DFT results

ordered Hf0.875Ti0.125O2 (No. 1) / DFT-HSE06 / calculated band gap 4.7 eV
Mo7SiW24 (No. 225) / DFT-r2SCAN / atomic volume 16 Å3/atom
BiSb3Te6 (No. 26) / r²SCAN+rVV10 / formation energy from the elements -0.1 eV/atom
La4O18ReSi5 (No. 1) / DFT-r2SCAN (remark: the magnetic order is undecided) / maximum local moment m_max 0.36 Bohr magnetons / volume magnetization μ_0M 0.03 T / energy by which FM order is favored over the best competing order 0.0 meV per magnetic atom
BiS6Sc3 (No. 11) / DFT-r2SCAN / bulk modulus K 74 GPa
Li3O3Sc (No. 148) / r²SCAN+rVV10 / atomic volume 9 Å3/atom
Ge3Mo5 (No. 140) / DFT-r2SCAN / magnetic moment 0.0 μB per atom
PSe2Tb3 (No. 71), (010)-oriented surface / DFT-r2SCAN / ΔE_ads of undissociated N2 at the r²SCAN level -0.44 eV
Al2Si2O7 (C2/c) / DFT-HSE06 / calculated direct gap E_g^dir 7.17 eV / volumetric mass density 3.18 g/cm^3 / energy above the lowest-energy combination of other phases 19 meV per atom [observed: Al2Si2O7 (metakaolinite): density = 2.6 g/cm³ (298 K)]
ordered W0.625Mo0.375 (No. 123) / DFT-r2SCAN / G 150 GPa / modulus of elasticity 386 GPa
O2ScY (No. 166), (01-12)-oriented surface / DFT-r2SCAN (remark: on (01−12), with the saddle 0.09 eV below the gas) / r²SCAN barrier height E_b for dissociative chemisorption of gaseous H2 0 eV
C16MgTa8Zr7 (No. 2) / DFT-r2SCAN / formation energy from the elements -0.8 eV/atom
MnAsSe4 (C2/m) / r²SCAN+rVV10 / formation energy from the elements -0.4 eV/atom
Lu2ReC2 (Pnma) / DFT-r2SCAN / formation energy from the elements -0.6 eV/atom
Co3Sc2Si (No. 194), spin-paired calculation / r²SCAN+rVV10 / volumetric mass density 6.19 g/cm^3 / cohesive energy E_c 5.19 eV/atom / Fermi-level density of states 0.719 per eV per atom
Al2GaInO6 (No. 15), (100)-oriented surface / DFT-r2SCAN / γ_surf 0.6 J/m2
AgGaSTe (No. 9), point defect As_{S} / the study of a defect (r²SCAN+rVV10, against HSE06's band edges) / defect formation energy at mid-gap under the most favorable growth conditions 0.58 eV
AlAu2Ti (No. 225), (211)-oriented surface / DFT-PBEsol / γ_surf 1.4 J/m2
AlAsSeZn (No. 160) / DFT-HSE06 / HSE06 hole complexity factor 1.1 / hole mass m_h along the lowest-mass direction with the HSE06 hybrid functional 0.38 m0 / HSE06 hole effective mass along the heaviest direction 1.56 m0 / smallest HSE06-calculated vertical energy distance from the hole band to the next band near the VB edge 0.08 eV / assured hole Fermi surface complexity factor (HSE06) 1.1 / assured hole density-of-states effective mass (HSE06) 0.53 m0
BaCu2O2 (I41/amd) / DFT-r2SCAN / volumetric mass density 5.97 g/cm^3 / energy above the lowest-energy combination of other phases -4 meV per atom / cohesive energy E_c 4.58 eV/atom
NiSnP (P21/c) / DFT-r2SCAN / formation energy from the elements -0.3 eV/atom
2H-niobium(IV) sulfide, spin-paired calculation / r²SCAN+D4 / volumetric mass density 4.44 g/cm^3 / Fermi-level density of states 0.919 per eV per atom [observed: NbS2 (hexagonal, P63/mmc): density = 4.41 g/cm³]
OsSi2Th2 (No. 12) / r²SCAN+rVV10 / atomic volume 21 Å3/atom
Ti3Zn3C (Fd-3m) / DFT-r2SCAN / maximum local moment m_max 0.20 Bohr magnetons / volume magnetization μ_0M 0.12 T / absolute DOS spin polarization at E_F 23 % / energy by which FM order is favored over the best competing order 4 meV per magnetic atom
Na2Rh12Sb7 (P-6) / DFT-r2SCAN / atomic volume 18 Å3/atom
Sr3Sb2O8 (R-3m) / DD-r²SCANH with spin-orbit coupling / excess of the smallest direct bandgap over the fundamental bandgap at the DD-r2SCANH level 0.00 eV
Bi2Se6Sn3 (No. 166) / r²SCAN+rVV10 / volumetric mass density 6.76 g/cm^3 / energy above the lowest-energy combination of other phases 22 meV per atom / cohesive energy E_c 3.32 eV/atom [observed: Bi2Se6Sn3 (cubic, Fm-3m): density = 6.5578 g/cm³ (calculated from X-ray cell)]
Bi3Sc4Te (No. 65), anion: Te / r²SCAN+rVV10 / ΔE_hydrolysis (to H2Te) -0.45 eV per H₂O
In2Se2Te (No. 166) / DFT-r2SCAN / G 16 GPa / modulus of elasticity 39 GPa
Er4O4S3 (Amm2) / DFT-r2SCAN (remark: 4f moments left out) / magnetic moment 0.0 μB per atom
CoO5Te2 (No. 62) / r²SCAN+U / formation energy from the elements -1.2 eV/atom
RbK3Os2O6 (P-3) / DFT-r2SCAN / surface oxygen vacancy formation energy 3.42 eV